## HfN5NbTi3 (space group #160)
PBEsol results
volume: 10.0 Å³ per atom

## hexagonal NW (space group #187), applied [11-20]–[0001] shear of +3.6%
PBEsol results
D(E) averaged from about 0.2 eV below to about 0.2 eV above EF: 0.504 states/eV per atom
⟨vF⟩: 7.044 10⁵ m/s
energy difference ΔE with respect to the unstrained lattice: 5.191 meV per atom
shear stress: 4.605 GPa

## ScCo3B2 (space group P6/mmm), -0.75% biaxial strain in the (11-20) plane
PBE results
out-of-plane strain ε⊥ for the (11-20) orientation: 0.525 %

## Hf3FeAl2C (space group Fd-3m)
PBE results
magnetic moment: 0.02 μB/atom

## CaGe6N8 (space group #44)
PET-MAD-S 1.6 (machine-learned potential) results
remark: without LO-TO splitting
top zone-centre optical mode: 900 cm-1

## CaO6Sr2V2 (space group #44)
PBE+U results
unit-cell edge length a: 3.883 Å
lattice parameter b: 19.80 Å
unit cell dimension c: 3.985 Å

## Ge3Si6Sn7 (space group #6)
r²SCAN results
minimum first-shell coordination distance d_min of Ge: 2.475 Å
longest Ge bond length in the first coordination shell: 2.685 Å

## BiBrTe (space group #62)
HSE06@PBE results
computed minimum direct band gap: 1.773 eV
lab value: BiBrTe (P3m1): smallest direct gap 0.5 eV (295 K, absorption edge)

## NaSbSeTe, sheet, uniaxially strained by +2.4% along a shortest lattice vector, transverse dimensions unchanged
PBEsol results
conduction band minimum below the vacuum level: 4.54 eV

## FeTeS (space group Pmn21), +2.25% shear strain between [001] and [100]
PET-OMat-S+D3(BJ) (machine-learned potential) results
energy difference ΔE with respect to the unstrained lattice: 1.578 meV per atom
shear stress: 1.435 GPa

## Al2GaSb3 (space group #44)
PET-MAD-S 1.6 (machine-learned potential) results
volume: 29.3 Å³ per atom

## MoSi6W2 (space group #69), -0.8% axial strain in the [010] direction
PET-OMAD-S (machine-learned potential) results
energy difference ΔE with respect to the unstrained lattice: 1.229 meV per atom
tension-positive uniaxial stress: -3.768 GPa